Computed values

At the BLYP level, a neutral Zn vacancy (VZn) in Al2ZnCuY in No. 107 (vs. pure elements, 25 atoms/cell) (remark: doubtful: it includes the strain energy of another functional's geometry) shows an E_form of 1.36 eV.